Simulation summary

P-43m Cu3NbS4 (110) on top of F-43m ZnTe (110)
functional: r²SCAN+rVV10
work of separation (WoS): 0.620 J/m2
closest atomic contact across the interface: 2.45 Å
potential step due to the interface dipole: -0.307 eV